Calculated properties

| crystal | space group | theory | result |
|---|---|---|---|
| intermetallic ZrMnNi₄ | F4̄3m | r2SCAN meta-GGA | number of electrons in occupied 4d states per Zr atom 3.3; barycentre of the filled part of the Zr 4d band referenced to the Fermi energy -2.87 eV; number of electrons in occupied 3d states per Mn atom 5.5; barycentre of the filled part of the Mn 3d band referenced to the Fermi energy -3.26 eV; number of electrons in occupied 3d states per Ni atom 8.8; barycentre of the filled part of the Ni 3d band referenced to the Fermi energy -2.23 eV |
| potassium iridium chloride (KIrCl₆) | F4̄3m | r²SCAN+rVV10 | number of electrons in occupied 3p states per K atom 6.0; barycentre of the filled part of the K 3p band referenced to the Fermi energy -12.03 eV; number of electrons in occupied 5d states per Ir atom 6.9; barycentre of the filled part of the Ir 5d band referenced to the Fermi energy -3.91 eV; number of electrons in occupied 3p states per Cl atom 5.3; barycentre of the filled part of the Cl 3p band referenced to the Fermi energy -2.28 eV |
| LiPb₂IO₆ | C2/m | r2SCAN meta-GGA | number of electrons in occupied 6s states per Pb atom 1.9; centroid of the occupied Pb 6s PDOS (E_VBM = 0) -5.32 eV; number of electrons in occupied 6p states per Pb atom 0.9; centroid of the occupied Pb 6p PDOS (E_VBM = 0) -3.10 eV; number of electrons in occupied 5p states per I atom 1.4; centroid of the occupied I 5p PDOS (E_VBM = 0) -6.08 eV |
| thallium protactinium neptunium oxide (Tl₄PaNp₃O₁₂) | R3̄ | r²SCAN+U | number of electrons in occupied 5f states per Pa atom 1.5; centroid of the occupied Pa 5f PDOS (E_VBM = 0) -2.47 eV; number of electrons in occupied 6d states per Np atom 1.6; centroid of the occupied Np 6d PDOS (E_VBM = 0) -4.20 eV; number of electrons in occupied 5f states per Np atom 3.6; centroid of the occupied Np 5f PDOS (E_VBM = 0) -1.64 eV |
| potassium calcium chromium chloride (KCaCrCl₆) | P3̄1c | r²SCAN+U+rVV10 | number of electrons in occupied 3p states per K atom 6.0; centroid of the occupied K 3p PDOS (E_VBM = 0) -11.18 eV; number of electrons in occupied 3d states per Cr atom 4.4; centroid of the occupied Cr 3d PDOS (E_VBM = 0) -1.83 eV; number of electrons in occupied 3p states per Cl atom 5.6; centroid of the occupied Cl 3p PDOS (E_VBM = 0) -1.46 eV |
| La2NiTiO6 | P21/c | r²SCAN+U | number of electrons in occupied 5d states per La atom 1.1; centroid of the occupied La 5d PDOS (E_VBM = 0) -2.84 eV; number of electrons in occupied 4f states per La atom 0.2; centroid of the occupied La 4f PDOS (E_VBM = 0) -1.84 eV; number of electrons in occupied 3d states per Ni atom 8.2; centroid of the occupied Ni 3d PDOS (E_VBM = 0) -2.41 eV |
| C₂₂H₂₄N₄O₄Zn | P1̄ | r²SCAN+rVV10 | number of electrons in occupied 2p states per N atom 3.4; centroid of the occupied N 2p PDOS (E_VBM = 0) -4.60 eV; number of electrons in occupied 1s states per H atom 0.7; centroid of the occupied H 1s PDOS (E_VBM = 0) -5.69 eV; number of electrons in occupied 3d states per Zn atom 10; centroid of the occupied Zn 3d PDOS (E_VBM = 0) -4.11 eV |
| uranium tungsten oxide (UW₃O₁₁) | Pmma | r²SCAN+U | number of electrons in occupied 2p states per O atom 4.8; barycentre of the filled part of the O 2p band referenced to the Fermi energy -4.95 eV |
| BaSr₂Ge₃S₉ | P1̄ | r²SCAN+rVV10 | number of electrons in occupied 5p states per Ba atom 6.0; centroid of the occupied Ba 5p PDOS (E_VBM = 0) -12.07 eV; number of electrons in occupied 4s states per Ge atom 1.2; centroid of the occupied Ge 4s PDOS (E_VBM = 0) -10.07 eV; number of electrons in occupied 4p states per Ge atom 2.2; number of electrons in occupied 3p states per S atom 4.9 |
| C5H9FN2O3 | P212121 | r²SCAN+rVV10 | number of electrons in occupied 2p states per C atom 2.3; centroid of the occupied C 2p PDOS (E_VBM = 0) -5.26 eV; number of electrons in occupied 1s states per H atom 0.6; centroid of the occupied H 1s PDOS (E_VBM = 0) -6.04 eV; number of electrons in occupied 2p states per O atom 4.7; centroid of the occupied O 2p PDOS (E_VBM = 0) -2.53 eV |
| barium platinum bismuth antimonide (BaPt₂BiSb) | P2₁/m | r²SCAN+rVV10 | number of electrons in occupied 5p states per Ba atom 6.0; barycentre of the filled part of the Ba 5p band referenced to the Fermi energy -13.62 eV; number of electrons in occupied 5d states per Pt atom 9.2; barycentre of the filled part of the Pt 5d band referenced to the Fermi energy -3.30 eV; number of electrons in occupied 6s states per Bi atom 1.8; barycentre of the filled part of the Bi 6s band referenced to the Fermi energy -11.34 eV |
| Nd₂MoTe₄O₁₄ | P1̄ | r2SCAN meta-GGA | number of electrons in occupied 5p states per Te atom 1.9; centroid of the occupied Te 5p PDOS (E_VBM = 0) -4.10 eV; number of electrons in occupied 2p states per O atom 4.9; centroid of the occupied O 2p PDOS (E_VBM = 0) -2.43 eV |